Crystal  Symmetry  Case  Functional  Remark  Result
TiCoNi₄Al₄(010) surface  Cm, No. 8  6.1 Å thick  vdW-DF2  -  density of states within about 0.2 eV of the Fermi level 0.676 states/eV per atom
LaPtRhGe₂  P4/nmm, No. 129  -  DFT-HSE06  -  density of states within about 0.2 eV of the Fermi level 0.322 states/eV per atom
W₂Si(010) surface  Fddd, No. 70  6.3 Å thick  DFT-HSE06  -  density of states within about 0.2 eV of the Fermi level 0.543 states/eV per atom
BaCoSi₂  -  (100)-oriented film, film thickness ~10 Å, plane indexed on the ordered lattice, La replacing the outermost Ba atoms  DFT-r2SCAN  -  density of states within about 0.2 eV of the Fermi level 0.774 states/eV per atom
Cu₃In  P6₃/mmc, No. 194  -  MS-PBEl  -  density of states within about 0.2 eV of the Fermi level 0.318 states/eV per atom
CaPtAl2  -  (11-20) film, about 9 Å thick (on the ordered crystal's own axes), with Ga for the outermost Al  DFT-HSE06  -  density of states within about 0.2 eV of the Fermi level 0.387 states/eV per atom
Hf₂TaS₃Te₃  Cm, No. 8  -  rMS-RPBEl  -  density of states within about 0.2 eV of the Fermi level 0.401 states/eV per atom
Mn₃Pt₂Ni₅(110) surface  Pmmm, No. 47  6.3 Å thick  DFT-HSE06  -  density of states within about 0.2 eV of the Fermi level 0.267 states/eV per atom; spin polarisation near the Fermi level -3.98 %; largest spin moment on one atom 4.248 μB
Hf₂NiC(001) surface  Cmcm, No. 63  8.4 Å thick  DFT-r2SCAN  -  density of states within about 0.2 eV of the Fermi level 0.652 states/eV per atom
MgAu₇Al₂(110) surface  I4/mmm, No. 139  4.3 Å thick  DFT-r2SCAN  doubtful  density of states within about 0.2 eV of the Fermi level 0.411 states/eV per atom
VIr₈  I4/mmm, No. 139  -  r2SCAN-L  -  density of states within about 0.2 eV of the Fermi level 0.866 states/eV per atom
Au₃SnSb₂(100) surface  I4/mmm, No. 139  8.0 Å thick  r2SCAN+SOC  doubtful  density of states within about 0.2 eV of the Fermi level 0.439 states/eV per atom